Computed values

At the r2SCAN level, SSbY (#129) shows a Vzz(Y) of -2.91 ×10²¹ V/m², an yttrium electric field gradient (EFG) asymmetry parameter of 0.00, a Vzz(Sb) of -36.3 ×10²¹ V/m², an antimony electric field gradient (EFG) asymmetry parameter of 0.00, an absolute value of eQV_zz/h at the antimony nucleus of 476 MHz and a highest pure quadrupole resonance frequency of antimony of 143 MHz. At the r2SCAN level, AgInO5S (#15) shows a mean Bader atomic volume of silver of 19.6 Å^3, a mean Bader atomic volume of indium of 12.2 Å^3, a mean Bader atomic volume of sulfur of 3.5 Å^3 and a mean Bader atomic volume of oxygen of 14.2 Å^3. At the HSE06 level, PmAsO4 (I41/amd) (remark: 4f levels left out) shows a calculated minimum vertical gap between the valence and conduction bands of 6.08 eV. According to r2SCAN, HoNiBi (F-43m) has an elastic stiffness constant C11 of 187 GPa, an elastic stiffness constant C12 of 43.0 GPa and an elastic stiffness constant C44 of 48.7 GPa. At the r2SCAN level, RhSnTh (#189) shows a K0 of 129 GPa. At the r2SCAN level, P3SZr4 (#166) shows an interband imaginary permittivity ε″ at 0.5 eV of 44, an interband imaginary permittivity ε″ at 0.75 eV of 26, an interband imaginary permittivity ε″ at 1 eV of 22, an interband imaginary permittivity ε″ at 1.25 eV of 25, an interband imaginary permittivity ε″ at 1.5 eV of 26 and an interband imaginary permittivity ε″ at 2 eV of 10. At the r2SCAN level, VNiRhGa (I-4m2) shows a bulk resistivity times mean free path along the axis where the product is largest of 29.8 ×10⁻¹⁶ Ω m² and a charge-current spin polarization Pj of 63 %. At the r2SCAN+rVV10 level, K2Se2Zn (#72) shows an absolute value of eQV_zz/h at the zinc nucleus of 2.38 MHz, a highest pure quadrupole resonance frequency of zinc of 0.663 MHz, a Vzz(Se) of -13.6 ×10²¹ V/m² and a selenium electric field gradient (EFG) asymmetry parameter of 0.02. According to r2SCAN shifted to the HSE06 gap, O6SbSrV (#163) has a refractive index n (λ → ∞) of 2.09, a clamped-ion dielectric permittivity ε(∞) of 4.39, a refractive index at 589 nm of 2.20, an optical birefringence (λ → ∞) of 0.134, a birefringence at 589 nm of 0.157 and an Abbe number of 13. At the r2SCAN level, GaRh4Sc2Sn (#166) shows a calculated band gap with SOC of 0.00 eV. According to r2SCAN+rVV10 shifted to the HSE06 gap, Cs2Cd2Te2Se (C2/m) has a refractive index n (λ → ∞) of 2.34, a clamped-ion dielectric permittivity ε(∞) of 5.48, a refractive index at 589 nm of 2.60, an optical birefringence (λ → ∞) of 0.091, a birefringence at 589 nm of 0.200 and a direct absorption onset at α = 1 μm⁻¹ of 2.36 eV. At the r2SCAN level, Ag5F4Se (#87) shows an electronic density of states at the Fermi level N(EF) of 0.47 per eV per atom. At the r2SCAN level, AlOZr3 (#63) shows a modulus of rigidity (G) of 81.1 GPa, a modulus of elasticity in tension of 205 GPa, a Poisson ratio of 0.27, a D_calc of 6.10 g/cm3, a bulk modulus (K) of 146 GPa and an elastic anisotropy index Aᵁ of 0.62. At the r2SCAN level, Ga2La6Ru (#189) shows a Bader partial charge averaged over La sites of 0.93 e, a Bader partial charge averaged over Ru sites of -2.08 e and a Bader partial charge averaged over Ga sites of -1.76 e. At the r2SCAN level, RuY2 (#140) shows an electronic density of states at the Fermi level N(EF) of 0.62 per eV per atom. According to r2SCAN+U+rVV10, Na2Ni(C5O5)2·6H2O (#2) has a number of 2p electrons per oxygen atom in filled states of 4.8 and a DOS-weighted average of E − E_VBM over occupied O 2p states of -4.43 eV.